Computed values

interstitial H near the interface of HfO2/SiO2 on Si0.75Ge0.25(001) strained to Si, 0.3 Å into the amorphous SiO2 from interface 4, the lower (001) face of Si0.75Ge0.25 against SiO2, bonded to 1 O at charge +1, bonded to 1 Si at charge -1, Fermi level at the VBM of Si0.75Ge0.25, against H2 molecules by r²SCAN (remark: one site in one model; its rebonding leaves an atom further out short of a bond; not checked against measurements) => formation energy of the 0 charge state 1.09 eV
Si on Al's site near the interface of amorphous Al2O3 on amorphous SiO2, 0.1 Å into the amorphous Al2O3 from interface 2, at a site bonded to 4 O, Fermi level at the VBM of amorphous Al2O3, against Si and fcc Al by HISS (remark: one site in one model; includes a wider rearrangement of the stack; not converged with the cell's size; a hybrid's energy for a metal is a doubtful reference; not checked against measurements) => formation energy of the -1 charge state 7.60 eV
CHNH adsorbed on Al/Cu-terminated θ-CuAl2(101) by r2SCAN+rVV10//rev-vdW-DF2 (remark: the same calculation in rev-vdW-DF2 missed its lab check) => energy of formation from CH4(g), NH3(g) and H2(g) 1.48 eV
orthorhombic zirconium disilicide (space group #63), V_Zr[0] by r²SCAN (remark: not checked against measurements) => E_f (bulk Zr reference) 3.59 eV